Relaxed structures from a DFT study of the reaction SiH3(g) + H* → SiH4(g) (abstraction by a radical) at a surface C atom on H-covered diamond(110)

They can include metastable forms and reference structures, such as a clean host or a free molecule. Learned potentials proposed many of the starting structures, and made any amorphous part.

A slab (C96H48), relaxed in r2SCAN+rVV10 with the first 48 atoms held:
144
Lattice="10.0618 0 0 0 10.6722 0 0 0 22.5" pbc="T T F"
H 0 0.266 6
H 2.515 0.266 6
H 5.031 0.266 6
H 7.546 0.266 6
H 1.258 2.402 6
H 3.773 2.402 6
H 6.289 2.402 6
H 8.804 2.402 6
H 0 3.823 6
H 2.515 3.823 6
H 5.031 3.823 6
H 7.546 3.823 6
H 1.258 5.96 6
H 3.773 5.96 6
H 6.289 5.96 6
H 8.804 5.96 6
H 0 7.381 6
H 2.515 7.381 6
H 5.031 7.381 6
H 7.546 7.381 6
H 1.258 9.517 6
H 3.773 9.517 6
H 6.289 9.517 6
H 8.804 9.517 6
C 0 0.889 6.882
C 2.515 0.889 6.882
C 5.031 0.889 6.882
C 7.546 0.889 6.882
C 1.258 1.779 6.882
C 3.773 1.779 6.882
C 6.289 1.779 6.882
C 8.804 1.779 6.882
C 0 4.447 6.882
C 2.515 4.447 6.882
C 5.031 4.447 6.882
C 7.546 4.447 6.882
C 1.258 5.336 6.882
C 3.773 5.336 6.882
C 6.289 5.336 6.882
C 8.804 5.336 6.882
C 0 8.004 6.882
C 2.515 8.004 6.882
C 5.031 8.004 6.882
C 7.546 8.004 6.882
C 1.258 8.893 6.882
C 3.773 8.893 6.882
C 6.289 8.893 6.882
C 8.804 8.893 6.882
C 1.258 2.669 8.125
C 3.773 2.669 8.125
C 6.289 2.669 8.125
C 8.804 2.669 8.125
C 0 3.556 8.125
C 2.515 3.556 8.125
C 5.031 3.556 8.125
C 7.546 3.556 8.125
C 1.258 6.227 8.125
C 3.773 6.227 8.125
C 6.288 6.227 8.125
C 8.804 6.227 8.125
C 0 7.114 8.125
C 2.516 7.114 8.125
C 5.031 7.114 8.125
C 7.546 7.113 8.125
C 1.258 9.784 8.125
C 3.773 9.784 8.125
C 6.289 9.784 8.125
C 8.804 9.784 8.125
C 0 10.671 8.125
C 2.516 10.671 8.125
C 5.031 10.671 8.125
C 7.546 10.671 8.125
C 0 0.892 9.386
C 2.516 0.892 9.386
C 5.031 0.892 9.387
C 7.546 0.892 9.387
C 1.258 1.776 9.386
C 3.773 1.776 9.386
C 6.289 1.776 9.387
C 8.804 1.776 9.386
C 0 4.449 9.387
C 2.515 4.45 9.386
C 5.031 4.45 9.387
C 7.546 4.449 9.387
C 1.258 5.333 9.387
C 3.773 5.333 9.386
C 6.289 5.333 9.386
C 8.804 5.333 9.387
C 0 8.007 9.387
C 2.515 8.007 9.387
C 5.031 8.007 9.387
C 7.546 8.007 9.386
C 1.258 8.891 9.386
C 3.773 8.891 9.387
C 6.289 8.891 9.386
C 8.804 8.891 9.386
C 1.258 2.686 10.617
C 3.773 2.686 10.617
C 6.289 2.686 10.618
C 8.804 2.686 10.617
C 0 3.539 10.617
C 2.515 3.539 10.617
C 5.031 3.539 10.618
C 7.546 3.539 10.618
C 1.258 6.243 10.618
C 3.773 6.243 10.617
C 6.289 6.244 10.618
C 8.804 6.244 10.618
C 0 7.097 10.617
C 2.515 7.096 10.618
C 5.031 7.097 10.617
C 7.546 7.097 10.617
C 1.258 9.801 10.617
C 3.773 9.801 10.618
C 6.289 9.801 10.618
C 8.804 9.801 10.617
C 0 10.654 10.618
C 2.516 10.654 10.617
C 5.031 10.654 10.617
C 7.546 10.654 10.617
H 0 0.578 11.533
H 2.515 0.578 11.533
H 5.031 0.578 11.533
H 7.546 0.579 11.533
H 1.258 2.089 11.533
H 3.773 2.089 11.533
H 6.289 2.09 11.534
H 8.804 2.089 11.533
H 0 4.136 11.533
H 2.516 4.136 11.533
H 5.031 4.136 11.534
H 7.547 4.136 11.533
H 1.258 5.647 11.533
H 3.773 5.647 11.533
H 6.289 5.647 11.533
H 8.804 5.647 11.533
H 0 7.693 11.533
H 2.516 7.693 11.533
H 5.031 7.693 11.533
H 7.546 7.694 11.533
H 1.258 9.204 11.533
H 3.773 9.204 11.533
H 6.289 9.204 11.533
H 8.804 9.204 11.533

A slab (C96H51Si, net moment 1 μB), relaxed in r2SCAN+rVV10 with the first 48 atoms held:
148
Lattice="10.0618 0 0 0 10.6722 0 0 0 22.5" pbc="T T F"
H 0 0.266 6
H 2.515 0.266 6
H 5.031 0.266 6
H 7.546 0.266 6
H 1.258 2.402 6
H 3.773 2.402 6
H 6.289 2.402 6
H 8.804 2.402 6
H 0 3.823 6
H 2.515 3.823 6
H 5.031 3.823 6
H 7.546 3.823 6
H 1.258 5.96 6
H 3.773 5.96 6
H 6.289 5.96 6
H 8.804 5.96 6
H 0 7.381 6
H 2.515 7.381 6
H 5.031 7.381 6
H 7.546 7.381 6
H 1.258 9.517 6
H 3.773 9.517 6
H 6.289 9.517 6
H 8.804 9.517 6
C 0 0.889 6.882
C 2.515 0.889 6.882
C 5.031 0.889 6.882
C 7.546 0.889 6.882
C 1.258 1.779 6.882
C 3.773 1.779 6.882
C 6.289 1.779 6.882
C 8.804 1.779 6.882
C 0 4.447 6.882
C 2.515 4.447 6.882
C 5.031 4.447 6.882
C 7.546 4.447 6.882
C 1.258 5.336 6.882
C 3.773 5.336 6.882
C 6.289 5.336 6.882
C 8.804 5.336 6.882
C 0 8.004 6.882
C 2.515 8.004 6.882
C 5.031 8.004 6.882
C 7.546 8.004 6.882
C 1.258 8.893 6.882
C 3.773 8.893 6.882
C 6.289 8.893 6.882
C 8.804 8.893 6.882
C 1.258 2.669 8.125
C 3.773 2.669 8.125
C 6.289 2.669 8.125
C 8.804 2.669 8.125
C 0 3.556 8.125
C 2.515 3.556 8.125
C 5.031 3.556 8.124
C 7.546 3.556 8.125
C 1.258 6.227 8.125
C 3.773 6.227 8.125
C 6.289 6.227 8.125
C 8.804 6.227 8.125
C 0 7.114 8.125
C 2.515 7.114 8.125
C 5.031 7.114 8.125
C 7.546 7.114 8.125
C 1.258 9.784 8.125
C 3.773 9.784 8.125
C 6.289 9.784 8.125
C 8.804 9.784 8.125
C 0 10.671 8.125
C 2.515 10.671 8.125
C 5.031 10.671 8.125
C 7.546 10.671 8.125
C 0 0.892 9.387
C 2.515 0.892 9.387
C 5.031 0.892 9.387
C 7.546 0.892 9.387
C 1.258 1.776 9.387
C 3.773 1.776 9.386
C 6.288 1.776 9.387
C 8.804 1.776 9.387
C 0 4.45 9.387
C 2.515 4.45 9.386
C 5.031 4.45 9.384
C 7.546 4.45 9.387
C 1.258 5.333 9.387
C 3.773 5.333 9.385
C 6.289 5.333 9.386
C 8.804 5.333 9.387
C 0 8.007 9.387
C 2.516 8.007 9.387
C 5.031 8.007 9.387
C 7.546 8.007 9.387
C 1.258 8.891 9.387
C 3.773 8.891 9.387
C 6.289 8.891 9.387
C 8.804 8.891 9.387
C 1.258 2.687 10.618
C 3.773 2.687 10.616
C 6.288 2.687 10.618
C 8.804 2.686 10.618
C 0 3.54 10.618
C 2.516 3.54 10.616
C 5.031 3.539 10.612
C 7.546 3.54 10.618
C 1.258 6.243 10.618
C 3.773 6.243 10.615
C 6.289 6.243 10.617
C 8.804 6.243 10.618
C 0 7.096 10.618
C 2.516 7.096 10.617
C 5.031 7.096 10.618
C 7.546 7.096 10.618
C 1.258 9.801 10.618
C 3.773 9.801 10.618
C 6.289 9.801 10.618
C 8.804 9.801 10.618
C 0 10.654 10.618
C 2.516 10.654 10.618
C 5.031 10.654 10.618
C 7.546 10.654 10.618
H 0 0.579 11.534
H 2.516 0.579 11.534
H 5.031 0.579 11.534
H 7.546 0.579 11.534
H 1.259 2.09 11.534
H 3.775 2.091 11.532
H 6.285 2.092 11.535
H 8.804 2.09 11.534
H 0 4.136 11.534
H 2.518 4.135 11.535
H 5.03 4.141 11.526
H 7.546 4.136 11.534
H 1.261 5.647 11.534
H 3.77 5.648 11.535
H 6.289 5.646 11.533
H 8.804 5.647 11.534
H 0 7.693 11.534
H 2.518 7.691 11.534
H 5.03 7.69 11.535
H 7.545 7.692 11.534
H 1.258 9.204 11.534
H 3.773 9.204 11.534
H 6.288 9.204 11.534
H 8.804 9.204 11.534
H 4.556 2.974 13.85
H 5.589 5.188 14.02
Si 4.325 4.414 14.126
H 3.693 4.611 15.455

A slab (C96H51Si, net moment 1 μB), relaxed in r2SCAN+rVV10 with the first 48 atoms held:
148
Lattice="10.0618 0 0 0 10.6722 0 0 0 22.5" pbc="T T F"
H 0 0.266 6
H 2.515 0.266 6
H 5.031 0.266 6
H 7.546 0.266 6
H 1.258 2.402 6
H 3.773 2.402 6
H 6.289 2.402 6
H 8.804 2.402 6
H 0 3.823 6
H 2.515 3.823 6
H 5.031 3.823 6
H 7.546 3.823 6
H 1.258 5.96 6
H 3.773 5.96 6
H 6.289 5.96 6
H 8.804 5.96 6
H 0 7.381 6
H 2.515 7.381 6
H 5.031 7.381 6
H 7.546 7.381 6
H 1.258 9.517 6
H 3.773 9.517 6
H 6.289 9.517 6
H 8.804 9.517 6
C 0 0.889 6.882
C 2.515 0.889 6.882
C 5.031 0.889 6.882
C 7.546 0.889 6.882
C 1.258 1.779 6.882
C 3.773 1.779 6.882
C 6.289 1.779 6.882
C 8.804 1.779 6.882
C 0 4.447 6.882
C 2.515 4.447 6.882
C 5.031 4.447 6.882
C 7.546 4.447 6.882
C 1.258 5.336 6.882
C 3.773 5.336 6.882
C 6.289 5.336 6.882
C 8.804 5.336 6.882
C 0 8.004 6.882
C 2.515 8.004 6.882
C 5.031 8.004 6.882
C 7.546 8.004 6.882
C 1.258 8.893 6.882
C 3.773 8.893 6.882
C 6.289 8.893 6.882
C 8.804 8.893 6.882
C 1.258 2.669 8.125
C 3.773 2.669 8.125
C 6.289 2.669 8.125
C 8.804 2.669 8.125
C 0 3.556 8.125
C 2.515 3.556 8.125
C 5.031 3.556 8.124
C 7.546 3.556 8.125
C 1.258 6.227 8.125
C 3.773 6.227 8.125
C 6.289 6.227 8.125
C 8.804 6.227 8.125
C 0 7.114 8.125
C 2.515 7.114 8.125
C 5.031 7.114 8.125
C 7.546 7.114 8.125
C 1.258 9.784 8.125
C 3.773 9.784 8.125
C 6.289 9.784 8.125
C 8.804 9.784 8.125
C 0 10.671 8.125
C 2.515 10.671 8.125
C 5.031 10.671 8.125
C 7.546 10.671 8.125
C 0 0.892 9.387
C 2.516 0.892 9.387
C 5.031 0.892 9.387
C 7.546 0.892 9.387
C 1.258 1.776 9.387
C 3.773 1.776 9.386
C 6.289 1.776 9.386
C 8.804 1.776 9.387
C 0 4.45 9.387
C 2.516 4.45 9.387
C 7.546 4.45 9.386
C 5.031 4.45 9.385
C 1.258 5.333 9.387
C 3.773 5.333 9.386
C 6.289 5.333 9.386
C 8.804 5.333 9.387
C 0 8.007 9.387
C 2.516 8.007 9.387
C 5.031 8.007 9.387
C 7.546 8.007 9.387
C 1.258 8.891 9.387
C 3.773 8.891 9.387
C 6.289 8.891 9.387
C 8.804 8.891 9.387
C 1.258 2.686 10.618
C 3.773 2.686 10.616
C 6.289 2.686 10.616
C 8.804 2.687 10.618
C 0 3.539 10.618
C 2.516 3.54 10.618
C 5.031 3.538 10.612
C 7.546 3.54 10.617
C 1.258 6.243 10.618
C 3.773 6.243 10.617
C 6.288 6.243 10.617
C 8.804 6.243 10.618
C 0 7.096 10.618
C 2.516 7.096 10.618
C 5.031 7.096 10.618
C 7.546 7.096 10.618
C 1.258 9.801 10.618
C 3.773 9.801 10.618
C 6.288 9.801 10.618
C 8.804 9.801 10.618
C 0 10.654 10.618
C 2.516 10.655 10.618
C 5.031 10.655 10.618
C 7.546 10.654 10.618
H 0 0.579 11.533
H 2.516 0.579 11.534
H 5.031 0.579 11.535
H 7.546 0.579 11.534
H 1.258 2.089 11.533
H 3.776 2.091 11.533
H 6.287 2.091 11.533
H 8.803 2.09 11.534
H 0 4.136 11.533
H 2.518 4.135 11.535
H 5.031 4.138 11.529
H 7.544 4.135 11.534
H 1.258 5.646 11.534
H 3.773 5.646 11.533
H 6.288 5.646 11.533
H 8.803 5.646 11.534
H 0 7.693 11.534
H 2.516 7.692 11.534
H 5.031 7.691 11.534
H 7.546 7.693 11.534
H 1.258 9.205 11.534
H 3.773 9.205 11.534
H 6.288 9.205 11.534
H 8.804 9.205 11.534
H 5 2.394 13.78
H 6.31 4.465 13.835
H 3.866 4.565 13.862
Si 5.063 3.791 14.278
